Computed values

| compound | symmetry | case | method | remark | CBM effective mass [m₀] |
|---|---|---|---|---|---|
| Sc3InGaN5 | Imm2 | - | DFT-r2SCAN | - | 0.36 |
| monoclinic Mg₂Cd₈S₆Te₃Se | #6 | - | DFT-r2SCAN | - | 0.15 |
| monoclinic C₈N₄H₂₄BrCl | #4 | - | DFT-r2SCAN | - | 1.13 |
| Sn4SO7 | R3 | - | DFT-r2SCAN | - | 0.13 |
| tetragonal NaMg₂InSe₄ | #121 | - | r²SCAN+D3(BJ) | - | 0.24 |
| monoclinic SrGeSe₃ | #12 | - | MS-B86bl | - | 0.25 |
| monoclinic WMoS₃Se | #10 | two-dimensional (2D) nanosheet, 2L | TM | doubtful | 0.62 |
| monoclinic Bi₃InSb₂Te₉ | #8 | two-dimensional (2D) nanosheet, 2L | HSE06+D3(BJ) | - | 0.51 |
| monoclinic CaYCuTe₃ | #11 | - | DFT-PBEsol | doubtful: the gap is so narrow that the bands may be inverted | 0.35 |
| triclinic Ag₄Hg₂Sn₂SeS₇ | #1 | - | DFT-r2SCAN | - | 0.08 |
| monoclinic Sr₄SeSI₄ | #12 | - | rev-vdW-DF2 | doubtful | 0.59 |
| rhombohedral V₃PO₇ | #160 | - | r²SCAN+D3(BJ)-ATM | doubtful | 2.52 |
| NaSe | P63/mmc | - | DFT-r2SCAN | - | 0.33 |
| trigonal Rb₃K₃Cd₆As₅P | #157 | - | HLE17 | doubtful: the gap is so narrow that the bands may be inverted | 0.03 |
| trigonal ScIn₂N₃ | #156 | - | DFT-PBEsol | - | 0.13 |
| rhombohedral YZnPS | #166 | two-dimensional (2D) nanosheet, 2L | r²SCAN+D3(BJ)-ATM | - | 0.30 |
| rhombohedral MgSnSi₂O₆ | #146 | - | DFT (LDA) | doubtful | 1.53 |
| YScTa2Ir4Sb2P2 | Pm | - | DFT-PBEsol | - | 0.32 |
| orthorhombic CuAl₂AsSe₂ | #22 | - | DFT-HSE06 | - | 0.21 |
| Ga2Ti2O7 | P21/c | - | r²SCAN+D3(BJ)-ATM | doubtful | 3.07 |
| monoclinic Ba₂SrIn₂As₃P | #8 | - | DFT-r2SCAN | doubtful | 0.31 |
| monoclinic CdAt₂ | #12 | - | v2-sregTM | - | 0.14 |
| monoclinic As₂S₂Se | #14 | - | DFT (LDA) | - | 0.56 |
| orthorhombic Rb₂NiSb₂ | #63 | - | HISS+SOC | - | 0.29 |
| cubic Cs₂PoAt₆ | #225 | - | DFT-HSE06 | - | 0.23 |
| Al2WO6 | P-31m | - | DFT-r2SCAN | - | 1.73 |
| monoclinic LiCrBr₄ | #10 | two-dimensional (2D) nanosheet, layer number N = 1 | vdW-DF-C09 | - | 1.05 |
| monoclinic Cd₂Zn₃HgS₃Se₃ | #8 | - | DFT-r2SCAN | - | 0.12 |
| monoclinic Hf₃PtSe₈ | #12 | - | r²SCAN+D3(BJ) | - | 0.42 |
| cubic CaMg₃F₈ | #221 | - | DFT-HSE06 | - | 0.51 |
| hexagonal TeAsCl | #186 | - | mBEEF | - | 0.23 |
| monoclinic CaSb₂F₁₂ | #5 | two-dimensional (2D) nanosheet, layer number N = 1 | r²SCAN+D3(BJ) | - | 0.97 |